First-principles data

compound, space group, method, result, expt.
MnIrGe, P4/nmm, DFT (r2SCAN), ρ 11.01 g/cm^3; formation energy ΔE_cp relative to the most competing phases 58 meV per atom; cohesive energy (E_coh) 5.11 eV per atom; density of states at the Fermi level 0.33 per eV per atom, -
Na2NiTiO4, P2/c, DFT (r2SCAN), ρ 4.33 g/cm^3; formation energy ΔE_cp relative to the most competing phases -3 meV per atom; cohesive energy (E_coh) 5.15 eV per atom, "Na2NiTiO4 (NaFeO2 type, R-3m): density = 4.29 g/cm³ (X-ray density)"
TlAgS, Cmcm, DFT (r2SCAN), ρ 7.28 g/cm^3; formation energy ΔE_cp relative to the most competing phases 46 meV per atom; cohesive energy (E_coh) 2.89 eV per atom, -
Nd3Re2B10, P2/m, DFT (PBE), ρ 8.74 g/cm^3; formation energy ΔE_cp relative to the most competing phases 117 meV per atom; density of states at the Fermi level 0.24 per eV per atom, -
CdNiCrO₄, Imma, r2SCAN+U, ρ 6.03 g/cm^3; formation energy ΔE_cp relative to the most competing phases 47 meV per atom; density of states at the Fermi level 0.33 per eV per atom, -
LuSi₂, I4₁/amd, DFT (PBE), ρ 6.89 g/cm^3; formation energy ΔE_cp relative to the most competing phases 61 meV per atom; cohesive energy (E_coh) 4.91 eV per atom; density of states at the Fermi level 0.41 per eV per atom, LuSi2 (phase not stated): density = 7.81 g/cm³ (X-ray density)
CsBi₂F₇, P-3m1, DFT (r2SCAN), ρ 7.00 g/cm^3; formation energy ΔE_cp relative to the most competing phases 89 meV per atom; cohesive energy (E_coh) 3.77 eV per atom, -
Sr₂TiReO₆, Fm-3m, DFT (r2SCAN), ρ 6.86 g/cm^3; formation energy ΔE_cp relative to the most competing phases 18 meV per atom; cohesive energy (E_coh) 6.18 eV per atom, -
VMoO₅, P4/n, DFT (r2SCAN), ρ 4.00 g/cm^3; formation energy ΔE_cp relative to the most competing phases 2 meV per atom; cohesive energy (E_coh) 5.82 eV per atom, -
NaAgCdSe2, P3m1, DFT (r2SCAN), ρ 5.51 g/cm^3; formation energy ΔE_cp relative to the most competing phases 15 meV per atom; cohesive energy (E_coh) 2.75 eV per atom, -
Tb₂Ir₂CuBe, C2/m, DFT (r2SCAN), ρ 13.01 g/cm^3; formation energy ΔE_cp relative to the most competing phases 48 meV per atom; density of states at the Fermi level 0.47 per eV per atom, -
V2MoB2, P4/mbm, DFT (r2SCAN), ρ 7.04 g/cm^3; formation energy ΔE_cp relative to the most competing phases 58 meV per atom; cohesive energy (E_coh) 6.15 eV per atom; density of states at the Fermi level 0.36 per eV per atom, -